Computed values

Formula, System, Theory, Largest spin moment on one atom [μB]
GdCuO2, "thin film exposing the (11-20) face, thickness ≈ 7 Å, indices referred to the ordered cell, La substituted for the outermost Gd", HSE06, 6.910